Computed values

| Formula | Case | Functional | Remark | Result |
|---|---|---|---|---|
| Ru(0001) with 1 ML of H in fcc sites | C atom (bonded to 3 H and N; one of 3 alike) of intact adsorbed AlH3(NMe3), θ = 0.99 nm⁻² | r²SCAN ΔSCF on r²SCAN+rVV10 geometries | not checked against measurements | initial-state part of the C 1s shift (relative to C bonded to 3 H and N in gaseous AlH3(NMe3), after adding the adsorbate-free surface's work function) 1.23 eV |
| monoclinic HfO<sub>2</sub>(001) after amination, with bridge-bonded NH<sub>2</sub> at 3.8 nm⁻² and bridge-bonded OH at 3.8 nm⁻² | C atom (in C3H9Si; bonded to 3 H and Si; one of 3 alike) of the adsorbed product of the step N-H* + SiMe3(NMe2) → N-SiMe3* + HNMe2, θ = 0.95 nm⁻² | r²SCAN ΔSCF on r²SCAN+rVV10 geometries | not checked against measurements; the surface is metastable, as it has a lower form; the product may have lower forms | initial-state part of the C 1s shift (relative to C bonded to 3 H and Si in gaseous SiMe3(NMe2)) -0.21 eV |
| hydroxylated h-La<sub>2</sub>O<sub>3</sub>(0001) with 10.0 OH nm⁻² | C atom (in C6H16N2Zr; bonded to 3 H and C; one of 2 alike) of the adsorbed product of the step O-H* + O-Zr(NEtMe)3* → (O)2Zr(NEtMe)2* + HNEtMe (earlier: Zr(NEtMe)4 binds at O-H and loses NEtMe as HNEtMe), θ = 0.83 nm⁻² | r²SCAN ΔSCF on r²SCAN+rVV10 geometries | not checked against measurements; one of several forms of this termination; the surface is metastable, as it has a lower form; the product may have lower forms | initial-state part of the C 1s shift (relative to C bonded to 3 H and C in gaseous Zr(NEtMe)4) -0.67 eV |
| α-cristobalite SiO<sub>2</sub>(101) surface with 4.9 single silanol groups per nm² | C atom (in C2H7NOSb; bonded to 3 H and N; C-N 1.46 Å) of the adsorbed product of the step O-Sb(NMe2)2* + H2O → O-Sb(NMe2)(OH)* + HNMe2 (earlier: Sb(NMe2)3 binds at O-H and loses NMe2 as HNMe2), θ = 0.61 nm⁻² | r²SCAN ΔSCF on r²SCAN+rVV10 geometries | not checked against measurements; the product may have lower forms | initial-state part of the C 1s shift (relative to C bonded to 3 H and N in gaseous Sb(NMe2)3) 1.00 eV |